Crystal; Space group; Method; Formation energy [eV/atom]
Zn2GeSiSb4; I-4, #82; HSE06 hybrid DFT; -0.05
Mn6Ti5Ge7O30; P-1, #2; r2SCAN+U; -2.38